- OH-terminated amorphous HfO2 (6.7 OH nm⁻²), reaction O-[C3H9Si]* + Hf(NMe2)4 → O-Hf(NMe2)3* + [C3H9Si]NMe2 (Hf(NMe2)4 = tetrakis(dimethylamido)hafnium) at a full inhibitor layer of chlorotrimethylsilane (bound by SiMe3Cl + H* → SiC3H9* + HCl; 2.5 per nm²), cell footprint 1.19 nm², gas pressure set to 10 Pa: transition-state theory on HSE06-D3(BJ)//r2SCAN+rVV10 (remark: not checked against measurements; an unconfirmed saddle; one patch of a glass that a learned potential made; other bonds change too; with estimated vibrations) log10 of the rate constant of the reaction from the adsorbed state in s⁻¹ (250 °C) -12.1
- gas-phase reaction GaH3(C2H4) → GaH3 + C2H4: ωB97M(2)//PBE0-D3(BJ) (remark: this method missed its lab check; a ligand is only loosely held) bond dissociation enthalpy at 298 K 35.3 kJ/mol
- CH3CH(CH3)NCH2* → CH3CH(CH3)NCH* + H* on Ni(111): optB88-vdW//rev-vdW-DF2 (remark: the same calculation in rev-vdW-DF2 missed its lab check) activation barrier from the adsorbed reactant 0.32 eV, energy of the transition state relative to the gas-phase reactant -1.17 eV
- surface decomposition of CH3C(CH)C(CH2)CH2* to CH3C(C)C(CH2)CH2* + H* on the Al termination of RuAl(100): r2SCAN+rVV10//rev-vdW-DF2 (remark: not checked against measurements) reaction energy (each species adsorbed separately) 0.90 eV